Simulation summary

HSE06+D3(BJ)//r²SCAN+rVV10 run on a 6-atom Re cluster on α-cristobalite SiO2(101) with 2.4 OSiMe3 and 2.4 OH per nm², lowest form found, unreacted with the surface (remark: the same calculation in r2SCAN+rVV10 missed its lab check; may include a change of the surface itself; an atom lies within the surface; rests on an intact structure that is metastable against reacting with the surface) finished: binding energy per atom relative to free atoms (positive = bound) = 3.90 eV, E_4 + E_2 − EN (adsorbed clusters, N the total number of atoms) = 7.14 eV
DFT (PBEsol) run on a 3-atom Nb cluster on Mo(110), with half a layer of O in threefold hollows (2×1), lowest form found, including any reaction with the surface (remark: the same calculation in r2SCAN+rVV10 missed its lab check; it reacts with the surface, and a lower structure may well be missing; the program warned about an electronic state) finished: binding energy per atom relative to free atoms (positive = bound) = 7.66 eV
rev-vdW-DF2 run on a 2-atom Ni cluster on monolayer MoTe2, lowest form found, unreacted with the surface (remark: the same calculation in r2SCAN+rVV10 missed its lab check; an atom lies within the surface; rests on an intact structure that is metastable against reacting with the surface; the program warned about an electronic state) finished: binding energy per atom relative to free atoms (positive = bound) = 3.65 eV
r²SCAN+rVV10 run on Bi_2/Ge(100)-p(2×2), clean, asymmetric dimers, lowest form found, unreacted with the surface (remark: this method missed its lab check) finished: binding energy per atom relative to free atoms (positive = bound) = 2.99 eV
rev-vdW-DF2 run on a 4-atom Ni cluster on bare Si(100), with buckled dimers (p(2×2)), lowest form found, unreacted with the surface (remark: the same calculation in r2SCAN+rVV10 missed its lab check; an atom lies within the surface; the lowest form lies wholly beneath the top layer; rests on an intact structure that is metastable against reacting with the surface; the program warned about an electronic state; the flat form may be barely stable, or a saddle; the flat form isn't level) finished: binding energy per atom relative to free atoms (positive = bound) = 4.87 eV
DFT (PBEsol) run on 6-atom Pt cluster on the bare RuAl(110) surface, lowest form found, unreacted with the surface (remark: the same calculation in r2SCAN+rVV10 missed its lab check; a larger cell may hold a lower, longer shape; the program warned about an electronic state) finished: binding energy per atom relative to free atoms (positive = bound) = 6.38 eV
r²SCAN+rVV10 run on supported Co_5 cluster on bare m-ZrO2(-111), lowest form found, unreacted with the surface (remark: this method missed its lab check) finished: binding energy per atom relative to free atoms (positive = bound) = 3.18 eV, E_3 + E_2 − EN (adsorbed clusters, N the total number of atoms) = 1.51 eV